* the reactant complex of the gas-phase reaction Al(CH3CH(CH3)O)(CH3)2 + cyclo[NHSiH2NHSiH2] → Al(cyclo[NSiH2NHSiH2])(CH3)2 + CH3CH(CH3)OH, singlet; second reactant: a molecular model of a silazane ring of two Si; surface modeled: silicon nitride: PBE0-D3(BJ)//ωB97X-D3(BJ) (remark: not checked against measurements; a structure keeps a stray imaginary mode) enthalpy change from the free reactants at 298 K -94.2 kJ mol⁻¹